We ran HSE06 on CuC2N3 [Cmcm] and found that its calculated direct band gap is 3.62 eV and its calculated band gap including spin-orbit coupling is 3.38 eV.

We ran HSE06 on monoclinic PSeCl [C2/m, monoclinic] and found that its calculated direct band gap is 2.72 eV and its calculated band gap including spin-orbit coupling is 2.63 eV.

We ran r²SCAN+rVV10 on cubic Fr2LiAmBr6 [Fm-3m, cubic] and found that its calculated direct band gap is 0.48 eV and its calculated band gap including spin-orbit coupling is 0.34 eV.

When orthorhombic Na2CuZnF8 [Cmmm, orthorhombic] is calculated with HSE06, the calculated direct band gap is 0.81 eV.